[GGA-PBEsol] Hf4Pt4Zn3Hg (P-1) (remark: doubtful: the cell and its end members may not have kept one structure): energy of mixing from HfPtZn and HfPtHg in the Cmcm structure = 0.673 meV/atom